Computed values

| Crystal | Space group | Case | Method | Result |
|---|---|---|---|---|
| lutetium niobate | P-4m2 | under 16 GPa | PBE+rVV10L | hole mass (harmonic mean over directions) 1.386 m_e |
| ZrW3Si4 | Pmm2 | - | DFT-PBEsol | formation energy -0.2 eV per atom |
| CoNiCu2 | Pmm2 | +2% uniaxial strain along [100] | WC | density of states within about 0.2 eV of the Fermi level 0.922 states/eV per atom; spin polarisation near the Fermi level -55.81 %; largest spin moment on one atom 1.718 μB |
| ZrSnS4 | Cmmm | - | DFT (r2SCAN) | density of states within about 0.2 eV of the Fermi level 0.044 states/eV per atom |